compound, space group, system, method, substitution energy [eV]
TaNb4VC3, P3m1, "substitutional nitrogen on the carbon site (N_C) (next to 3 Nb and 3 V), sublattice concentration 1/12", GGA-PBEsol, -1.5